DFT results

At the DFT-r2SCAN level, Al substituting for Ti at the (011) twin boundary in C54 TiSi₂ (0.88 solute atoms per nm², with a the shortest axis and c the longest) (remark: not checked against measurements) shows a ΔE_seg, most stable site, referenced to the like site in bulk TiSi₂ (negative for binding) of -0.52 eV.